Calculations on SiGe (P3m1) (ε_biax = +4.5% in the (0001) plane, all other strains zero) with PET-MAD-S 1.6 (machine-learned potential) yield a strain energy per atom of 48.34 meV/atom and a mean in-plane stress (negative in compression) of 7.298 GPa. Calculations on Ni2SiO4 (Fd-3m) (+0.8% biaxial strain in the (110) plane) with SevenNet-0 (machine-learned potential) yield a strain energy per atom of 1.118 meV/atom and a mean in-plane stress (negative in compression) of 2.339 GPa. Calculations on WMo2Se2Te4 (P3m1) (+2% biaxial strain in the (0001) plane) with r2SCAN+rVV10 yield a strain energy per atom of 10.37 meV/atom and a mean in-plane stress (negative in compression) of 3.274 GPa. Calculations on NaLiCdO2 (P3m1) ((11-20) plane strained biaxially by +1.5%) with TM yield a strain energy per atom of 1.313 meV/atom and a mean in-plane stress (negative in compression) of 1.749 GPa. With optB88-vdW, we obtain for RbPtO6Cl (P312) (uniaxially strained by +1% along [0001]) a strain energy per atom of 0.290 meV/atom and an applied uniaxial stress (σ > 0 for tension) of 0.611 GPa. Calculations on MgZnO2 (P-4m2) (+1% biaxial strain in the (001) plane) with vdW-DF-C09 yield a strain energy per atom of 0.390 meV/atom and a mean in-plane stress (negative in compression) of 0.534 GPa. Calculations on PtAu4 (I4/m) ((100) plane strained biaxially by -0.75%) with PET-OMAD-S (machine-learned potential) yield a strain energy per atom of 0.588 meV/atom and a mean in-plane stress (negative in compression) of -0.779 GPa. With PET-OMat-S (machine-learned potential), we obtain for Ag2HgSiSe3Te (Cm) ((001) plane strained biaxially by +0.75%) a strain energy per atom of 0.448 meV/atom and a mean in-plane stress (negative in compression) of 0.322 GPa. Calculations on D022 VAl3 (I4/mmm) (+1% biaxial strain in the (110) plane, other dimensions held) with MACE-MPA-0 (machine-learned potential) yield a strain energy per atom of 2.903 meV/atom and a mean in-plane stress (negative in compression) of 3.198 GPa. With rMS-RPBEl, we obtain for ZrRuFeSn (F-43m) (uniaxially strained by +0.8% along [110]) a strain energy per atom of 0.827 meV/atom and an applied uniaxial stress (σ > 0 for tension) of 2.276 GPa. With PET-OMat-S (machine-learned potential), we obtain for Ni2In-type MnCoGe (ε_biax = +2.4% in the (10-10) plane, all other strains zero) a strain energy per atom of 12.47 meV/atom and a mean in-plane stress (negative in compression) of 6.271 GPa. With PET-OMat-S (machine-learned potential), we obtain for SrCuO2 (Cmcm) (+3.6% shear strain between [010] and [001]) a strain energy per atom of 4.062 meV/atom and a stress in shear of 2.455 GPa.